Simulation summary

Within DFT (PBEsol), GaIrLi$_2$ (F$\bar{4}$3m) is found to have a theoretical band gap of 0.00 eV. AgScO$_2$ (P6$_3$/mmc) was studied in DFT (PBEsol) (remark: doubtful), where its thermal expansion coefficient along the c axis at 300 K equals -0.559 10⁻⁶/K. AlInP$_2$ (P$\bar{4}$m2) (uniaxially strained by +1.6% along [110], zero transverse strain) was studied in PET-OMat-S (machine-learned potential), where its energy relative to the unstrained cell equals 2.009 meV/atom and its uniaxial stress, positive in tension equals 1.696 GPa. Within DFT (PBEsol), zinc-blende CuCl (F-43m) is found to have a mean electron mass of 0.20 m_e. In the lab, CuCl (F-43m) shows an electron mass of 0.4 m_e (cubic (Td), single crystal).